{"compound": "Ni₄CoFeTa₂", "space_group": "Cmmm", "method": "AM05", "remark": "doubtful: it includes the strain energy of another functional's geometry", "energy relative to the composition-weighted average of TaCoNi₂ and TaFeNi₂ in their I4/mmm forms [meV/atom]": 5.977}